| Crystal | Symmetry | System | Method | Remark | Energy relative to the most stable terrace site [eV] |
|---|---|---|---|---|---|
| Ru | P63/mmc | adsorbed atomic P on the (0001) surface, unreconstructed, with the B step (close-packed, with a triangular microfacet), on the vicinal (01-19) surface with terraces 10.5 Å wide on average, between A and B steps in turn, one P per 8.1 Å of step, with P at the step, bonded to 1 Ru of the step's foot, 2 Ru of the terrace and 2 Ru of the step's edge | r2SCAN+rVV10 on rescaled PBEsol geometries | not checked against measurements | -0.37 |